Simulation summary

crystal  symmetry  system  method  remark  γ_surf [J m⁻²]
Ni1 P1 Zr2(010)  P2_1/m  7.3 Å thick film  PBE  -  2.0
Fe1 Te2 Zn1(11-20)  P-3m1  4.2 Å thick film  PET-OMat-S (machine-learned potential)  -  0.0
Mo1 Pb2(0001)  P6_222  15.1 Å thick film  PBEsol  -  0.7
Mo1 Ta1 W3(010)  Fmm2  4.5 Å thick film  PET-OMat-S (machine-learned potential)  -  2.8
Co1 Cu1 Ni1(11-20)  P3m1  4.9 Å thick film  PBE  doubtful: it includes the strain energy of another functional's geometry  2.5
KF  Fm-3m  (001) surface, 8.1 Å film  PET-MAD-S 1.6+D3(BJ) (machine-learned potential)  -  0.3
ordered Sn0.5Ge0.5(11-20)  P6_3/mmc  6.2 Å thick film  r2SCAN  doubtful: it includes the strain energy of another functional's geometry  0.5
HfNbNO3  P21  (100) surface, 14.9 Å film  PBEsol  -  1.4
Al1 B1 N2(010)  Pmn2_1  5.0 Å thick film  PET-MAD-S 1.6 (machine-learned potential)  -  6.0
In1 Ni1 Pd1 Sb1(100)  Pmn2_1  3.6 Å thick film  PET-OMat-S (machine-learned potential)  -  0.7
Au1 Cu1 Sn2(10-10)  P-3m1  11.0 Å thick film  MACE-MPA-0 (machine-learned potential)  -  0.5
rutile vanadium dioxide(001)  P4_2/mnm  4.1 Å thick film  PET-OMAD-S (machine-learned potential)  -  1.7
Ge1 Si1 Ti1(010)  C2/c  12.5 Å thick film  PBEsol  -  1.7
InGaAlP3  Imm2  (010) surface, 6.0 Å film  r2SCAN  doubtful: it includes the strain energy of another functional's geometry  0.9
MgSnN2 (magnesium tin nitride)  R3m  (11-20) face, 10.1 Å thick film  r2SCAN  doubtful: it includes the strain energy of another functional's geometry  1.5
Fe1 Ni1(100)  P4/nmm  5.0 Å thick film  PBE  -  2.4
Hg1 Pt1 Sn1(110)  F-43m  4.5 Å thick film  PBEsol  -  0.8
Ge1 Hg1 Se2(100)  Pmn2_1  7.8 Å thick film  PBEsol  -  0.3
Mg1 O3 Zn2(010)  Imm2  19.4 Å thick film  MACE-MPA-0+D3(BJ) (machine-learned potential)  -  1.3
ordered Sn0.5Si0.5O2(100)  Pmn2_1  4.4 Å thick film  PBEsol  -  1.8
tetragonal Fe2B  I4/mcm  (101) surface, 8.0 Å film  PBE  doubtful: it includes the strain energy of another functional's geometry  2.7
anti-rutile dititanium nitride(100)  -  19.8 Å thick film  PBE  -  2.8
Cr1 Ni3(11-20)  P-6m2  6.2 Å thick film  MEAM (force field)  -  2.0
Ru3Al  Immm  (010) surface, 8.6 Å film  SevenNet-l3i5 (machine-learned potential)  -  2.4